DFT results

Task: estimate the rev-vdW-DF2 result for the CH2CO* → CH2* + CO* step on MnP-type RhSi(011) (setting b < a < c) with Si termination and 15.2 Si atoms nm⁻² of precoverage (1.58 nm² surface supercell).
Answer: C-C distance in the transition state (breaking bond) 2.12 Å, magnitude of the transition state's imaginary frequency (rigid slab) 280 cm-1, net Bader charge on the adsorbate in the transition state -1.44 e and zero-point correction to the forward barrier -0.09 eV